| Compound | Symmetry | Method | DOS at EF [per eV per atom] |
|---|---|---|---|
| Ta₂Fe₃Rh | P6₃/mmc | DFT-r2SCAN | 0.89 |
| Ca3ZnIn3Ge2 | P-62m | DFT-r2SCAN | 0.31 |
| In4GaBi3 | C2/m | r²SCAN+rVV10 | 0.43 |
| HfZrBi | P4/nmm | DFT-r2SCAN | 0.70 |
| Nb₆CP₂ | P2₁/c | DFT-r2SCAN | 0.52 |
| PdCu₆Au | P4/mmm | DFT-r2SCAN | 0.24 |
| CrZn₇ | Fm-3m | DFT-r2SCAN | 0.28 |
| SrIr₂Sn₂ | I4/mmm | DFT-r2SCAN | 0.28 |
| La₂Pd₃In₅ | Cmc2₁ | DFT-r2SCAN | 0.54 |
| Cu₄AuZn₃ | Pmma | DFT-r2SCAN | 0.26 |
| Sr₂Pd₆SnB | R-3m | DFT-r2SCAN | 0.39 |
| Ca2Pt3Ge4 | Cmce | DFT-r2SCAN | 0.39 |
| Sc₄GeSbSe₂ | P2/m | DFT-r2SCAN | 0.27 |
| ScPd2Cd | Fm-3m | DFT-r2SCAN | 0.56 |
| Co₃FeS₄ | P-43m | DFT-r2SCAN | 0.37 |
| LaTiIr2Ga | I-4m2 | DFT-r2SCAN | 0.73 |
| ordered W₀.₂₅Mo₀.₇₅Fe₂ | R3m | DFT-r2SCAN | 0.99 |
| ordered Hf₀.₅Zr₀.₅Zn | P4/mmm | DFT-r2SCAN | 0.20 |
| Sc₆PtAl₃ | P2₁/m | DFT-r2SCAN | 0.78 |
| Ca₃Ag₄Bi₄ | Immm | r²SCAN+rVV10 | 0.22 |
| RhPd₂Ga₈ | C2/m | DFT-r2SCAN | 0.32 |
| LaMg7Al5 | Imm2 | DFT-r2SCAN | 0.40 |
| Sc4IrAl12 | Im-3m | DFT-r2SCAN | 0.31 |
| L21 TbPd₂Sn | - | DFT-r2SCAN | 0.48 |
| Y3Pt3In2Sn | Amm2 | DFT-r2SCAN | 0.47 |
| Ba₆As₂NS | P2₁/c | r²SCAN+rVV10 | 0.29 |
| Nb₅In₂ | C2/m | DFT-r2SCAN | 0.88 |
| Co₅RhPt₆ | Immm | DFT-r2SCAN | 0.50 |
| YScSi2 | Amm2 | DFT-r2SCAN | 0.50 |
| Y2Fe2CP2 | C2/m | DFT-r2SCAN | 0.49 |
| NbVPd₁₄ | P4/mmm | DFT-r2SCAN | 0.92 |
| LaRh₃Si₇ | R-3c | DFT-r2SCAN | 0.093 |